Formula	Space group	System	lab value	Theory	Remark	Result
HfTiFeIr	F-43m	(1 1 0)-oriented surface, 4.4-Å-thick slab	-	DFT-PBEsol	-	work function Φ 4.1 eV
Ca2AgGaN	P2_1/m	(0 0 1)-oriented surface, 7.4-Å-thick slab	-	DFT-PBEsol	-	work function Φ 2.5 eV
Ag7Zn2Ga2	Imm2	(0 1 0)-oriented surface, 11.7-Å-thick slab	-	DFT-PBEsol	-	surface energy per unit area 1.0 J/m^2
Rb2Co2NiS4	Fmmm	neutral Ni vacancy (V_Ni), 36-atom supercell	-	DFT-r2SCAN	-	calculated ε(lowest unoccupied) − ε(highest occupied) 0.000 eV
MgPd2Ga	P4/mmm	neutral Mg antisite on the Pd site (Mg_Pd), 32-atom supercell	-	DFT-HSE06	-	D(E) averaged from about 0.4 eV below to about 0.4 eV above EF 0.310 states/eV per atom
La3NbO7	Cmcm	-	La3NbO7 (phase not stated): band gap = 3.9 eV (powder)	DFT-r2SCAN	-	calculated max. energy gap near EF 3.346 eV; calculated ε(lowest unoccupied) − ε(highest occupied) 3.346 eV
YAuBi2	P4/mmm	neutral Au antisite on the Bi site (Au_Bi), 32-atom supercell, elemental reference states	-	vdW-DF2	doubtful: it includes the strain energy of another functional's geometry	ΔEf -0.9 eV
Zn3Se2Te	I-4m2	-	-	DFT-HSE06	-	calculated max. energy gap near EF 2.058 eV; calculated ε(lowest unoccupied) − ε(highest occupied) 2.058 eV
Hf2TiCN2	P-3m1	-	-	DFT-r2SCAN	-	lattice parameter a 3.174 angstrom; unit-cell edge length c 7.697 angstrom
HgGeSe	P2_1/m	(1 0 0)-oriented surface, 7.9-Å-thick slab	-	DFT-PBEsol	-	electron affinity χ 4.1 eV
Hf3NbCN2	Imm2	-	-	DFT-PBEsol	-	lowest optical-branch frequency at the BZ center (negative for an imaginary mode) 127.2 cm^-1
La2Ir4RhGe3	P-4m2	neutral La antisite on the Ir site (La_Ir) (site 3 of 3), 30-atom supercell	-	SCAN+rVV10	-	D(E) averaged from about 0.4 eV below to about 0.4 eV above EF 0.536 states/eV per atom
Ca3Ga2Ge2	Immm	-	-	DFT-PBEsol	-	lowest optical-branch frequency at the BZ center (negative for an imaginary mode) 64.53 cm^-1
ZrB2 (zirconium diboride)	P-3m1	Sc-for-Zr substitution (Sc_Zr), 1 in every 18 substituted	-	DFT-PBEsol	-	substitution energy E_sub 0.2 eV
LiFeCl4	I-4	-	-	DFT (LDA)	without LO-TO splitting	highest Γ-point phonon frequency 385 cm^-1
BiInTe3	P2_1/m	two-dimensional (2D) nanosheet, thickness 1 layer	-	r2SCAN+D3(BJ)	-	ionization energy 5.3 eV
YAgCuIn	F-43m	(1 1 0)-oriented surface, 7.1-Å-thick slab	-	DFT-r2SCAN	-	work function Φ 3.9 eV
CdZnS2	I-42d	(110) surface, 7.9 Å film	-	HSE12s	-	ionization energy 6.8 eV
V2WCr3	Cmmm	(100) surface, 6.2 Å film	-	rMS-RPBEl	-	work function Φ 4.7 eV
Cd2OTe	I-42d	-	-	DFT-HSE06	doubtful: it includes the strain energy of another functional's geometry	enthalpy of formation -0.7 eV/atom
Ti4CuAl3	R3m	(11-20)-oriented surface, 7.1-Å-thick slab	-	DFT-PBEsol	-	calculated band gap 0.0 eV
In2BiSe2S2	Imma	-	-	DFT-HSE06	doubtful: it includes the strain energy of another functional's geometry	ΔE_mix vs. Imma In2BiS4 and Imma In2BiSe4 9.599 meV atom⁻¹
In2AlAs3	Cmc2_1	-	-	DFT-HSE06	-	average volume per atom 26 Å³/atom
Ta3Pd2	I4/mmm	neutral Pd vacancy, 25-atom cell	-	HISS	-	D(E) averaged from about 0.4 eV below to about 0.4 eV above EF 0.568 states/eV per atom
Y2Cu2Te	P-6m2	Mn-for-Cu substitution (Mn_Cu) (site 2 of 2), 25% Mn-doped	-	DFT-HSE06	-	D(E) averaged from about 0.4 eV below to about 0.4 eV above EF 0.443 states/eV per atom; spin polarization near the Fermi level -7.58 %; largest local spin magnetic moment μ_spin 4.182 μ_B
US2O9	P-1	N-for-O substitution (N_O) (site 1 of 9), 1 in every 18 substituted	-	DFT-PBEsol	-	substitution energy E_sub 4.8 eV
Zr2Ti3NbN6	Pmm2	neutral Ti vacancy (V_Ti) (site 1 of 3), 48-atom supercell, elemental reference states	-	DFT-HSE06	doubtful: it includes the strain energy of another functional's geometry	ΔEf 2.1 eV
CoPd2Ge7Sb	P1	-	-	DFT-PBEsol	doubtful: the cell and its end members may not have kept one structure	ΔE_mix vs. P-1 CoPd2Sb8 and P-1 CoPd2Ge8 5.474 meV atom⁻¹
ZrIrGa5	P4/mmm	-	-	DFT-r2SCAN	-	lattice parameter a 4.226 angstrom; unit-cell edge length c 6.686 angstrom
Mg3RhPt2	P-3m1	(10-10)-oriented surface, 3.8-Å-thick slab	-	optB88-vdW	-	work function Φ 3.7 eV
Rh6CoPt2	-	(100)-cut slab, slab thickness of about 11 Å, surface indexed in the ordered cell	-	DFT-HSE06	-	net magnetization 0.9 μB per atom
Na2Pb2S3	P-1	Sb-for-Pb substitution (Sb_Pb), 1 in every 10 substituted	-	MS-B86bl	doubtful: it includes the strain energy of another functional's geometry	substitution energy E_sub 1.5 eV